Calculated properties

CdZnTe2 in P-4m2, -1.6% strain applied along the [001] axis by PBE (remark: doubtful) → average electronic part of the relative permittivity 9.534, long-wavelength refractive index n_∞ averaged over polarisation directions 3.088
MgO, biaxial ε_∥ = -2.4%, (001) plane by PBEsol → average electronic part of the relative permittivity 3.234, long-wavelength refractive index n_∞ averaged over polarisation directions 1.798, birefringence (n_e − n_o) 0.027; vs observed: unstrained MgO (Fm-3m): electronic permittivity 2.95 (square of refractive index), refractive index 1.7 (at 2200 nm, 298 K)